Y2CoSb [P21/m] / r²SCAN / volume dependence of the magnetic moment, ∂ln m/∂ln V 1.07 / bulk modulus 72.0 GPa
SmCrGe3 [P63/mmc] / r²SCAN (remark: 4f moments left out) / volume dependence of the magnetic moment, ∂ln m/∂ln V 1.48 / bulk modulus 83.9 GPa
PdPt4Ag [P4/mmm] / r²SCAN / volume dependence of the magnetic moment, ∂ln m/∂ln V 22.8 / bulk modulus 212 GPa
CrCoIr2 [Pmmn] / r²SCAN / volume dependence of the magnetic moment, ∂ln m/∂ln V 2.39 / bulk modulus 234 GPa
CoLaMg$_{2}$Sr [No. 123] / r²SCAN / volume dependence of the magnetic moment, ∂ln m/∂ln V 3.02 / bulk modulus 33.0 GPa
Ir$_{2}$MgSr$_{2}$ [No. 71] / r²SCAN / volume dependence of the magnetic moment, ∂ln m/∂ln V 3.37 / bulk modulus 67.3 GPa
BaCuMnTe$_{3}$ [No. 63] / r2SCAN+rVV10 / volume dependence of the magnetic moment, ∂ln m/∂ln V 0.34 / bulk modulus 41.6 GPa
CoO$_{6}$PtSn [No. 102] / r2SCAN+U / volume dependence of the magnetic moment, ∂ln m/∂ln V 0.29 / bulk modulus 217 GPa
Co$_{2}$Ge$_{2}$NSr$_{2}$ [No. 12] / r²SCAN / volume dependence of the magnetic moment, ∂ln m/∂ln V 1.63 / bulk modulus 59.5 GPa
AlCoNiTi [No. 216] / r²SCAN / volume dependence of the magnetic moment, ∂ln m/∂ln V 0.43 / bulk modulus 175 GPa
TiAuZn [P63/mmc] / r²SCAN / volume dependence of the magnetic moment, ∂ln m/∂ln V 4.61 / bulk modulus 127 GPa
AlPb$_{2}$Ti$_{5}$ [No. 140] / r²SCAN / volume dependence of the magnetic moment, ∂ln m/∂ln V 2.35 / bulk modulus 105 GPa
Ba$_{6}$Ni$_{25}$S$_{27}$ [No. 221] / r²SCAN / volume dependence of the magnetic moment, ∂ln m/∂ln V 4.13 / bulk modulus 69.6 GPa
InMnPt$_{6}$ [No. 123] / r²SCAN / volume dependence of the magnetic moment, ∂ln m/∂ln V 0.60 / bulk modulus 222 GPa
PtSn$_{2}$Y$_{2}$ [No. 12] / r²SCAN / volume dependence of the magnetic moment, ∂ln m/∂ln V 4.45 / bulk modulus 88.6 GPa
IrV$_{8}$ [No. 139] / r²SCAN / volume dependence of the magnetic moment, ∂ln m/∂ln V 15.1 / bulk modulus 216 GPa